Simulation summary

r2SCAN+rVV10 predicts that a (001)-oriented ferroelectric BaTiO3 film (P4mm) sandwiched between short-circuited VN(001) electrodes (16 cation planes thick, ending in TiO2 below and BaO above, rock-salt VN strained to fit the film, abrupt single-domain model, polarized toward the top interface, at the interface that the polarization points toward) (remark: not checked against measurements) has a number of contacts from film Ba to electrode V, normalized by interface area of 31.8 per nm², a minimum Ba(film)–V(electrode) interatomic distance d_min of 3.21 angstrom, an average length of interfacial contacts between Ba atoms of the film and V atoms of the electrode of 4.01 angstrom, a number of contacts from film Ba to electrode N, normalized by interface area of 25.4 per nm², a shortest contact distance between film Ba and electrode N atoms of 3.41 angstrom and a mean contact distance d(Ba_film–N_electrode) of 3.42 angstrom.